[ωB97M-V//ωB97X-D3(BJ)] gas-phase dissociation Sb(iPr)Cl2⁺ → SbCl2 + iPr⁺ (remark: not checked against measurements): energy of dissociation at 0 K = 0.79 eV